DFT results

With a mean-field microkinetic model on RPBE//rev-vdW-DF2 (worse than guessing on published processes), we obtain for Ru growth on Ru(0001) by thermal ALD with an EBBDRu/O2/H2 pulse sequence (doses: 10 Pa for 2 s then 100 Pa for 10 s then 100 Pa for 10 s, with 5 s purges, PhEt: ethylbenzene) (remark: this model missed its lab check; the precursor already loosens a ligand as it lands; the model has no sink for the precursor's carbon, so any that stays limits growth; self-limited growth) a net Ru growth per cycle (200 °C) of 1.5 atoms/nm² and a net Ru growth per cycle (300 °C) of 1.1 atoms/nm².

With r2SCAN+rVV10, we obtain for a rocksalt (RS) AlN supercell with substitutional doping of 8.33 Ca per 100 cations and 8.33 O per 100 anions (cell and ions relaxed to zero stress, single Al44Ca4N44O4 SQS cell) (remark: this method missed its lab check) an energy relative to the wurtzite phase of 310.6 meV per formula unit.

Calculations on gaseous SiFI (name: fluoroiodosilylene) with B2GP-PLYP-D3(BJ)//ωB97X-D3(BJ) (remark: not checked against measurements) yield a vertical electron affinity of 0.87 eV, an adiabatic electron affinity of 1.14 eV and an anion vertical detachment energy of 1.29 eV.

Calculations on the reaction SiHOC(CH3)(CHC(CH3)(O))* → SiOC(CH3)(CHC(CH3)(O))* + H* on Rh(111) with optB88-vdW//rev-vdW-DF2 (remark: the same calculation in rev-vdW-DF2 missed its lab check) yield an activation barrier from the adsorbed reactant of 0.28 eV.

With RPBE on r2SCAN+rVV10 geometries, we obtain for one Re atom on defect-free freestanding single-layer 1T-TiS2 (remark: not checked against measurements; a trap on the path costs more to leave) a barrier to pass through the sheet from where it lands of 0.65 eV.

Calculations on the gas-phase ion-pair formation e⁻ + BOI → BO⁻ + I⁺ + e⁻ with PBE0-D3(BJ)//ωB97X-D3(BJ) (remark: not checked against measurements) yield a thermochemical threshold energy at 0 K of 11.61 eV.

Calculations on Ar on Ni's site at the 1/2⟨110⟩ edge dislocation in Ni (space group Fm-3m) (dislocation with b = 1/2⟨110⟩ lying along ⟨112⟩ in the (111) slip plane, defect–image distance 8.7 Å along the line) with RPBE (remark: the same calculation in r2SCAN missed its lab check) yield a binding energy to the dislocation (positive if they attract) of 1.17 eV.

Calculations on the gas-phase dissociative ionization e⁻ + SiPhF2 → SiPhF⁺ + F + 2 e⁻ with ωB97M-V//ωB97X-D3(BJ) (remark: not checked against measurements) yield a thermochemical threshold energy at 0 K of 13.29 eV.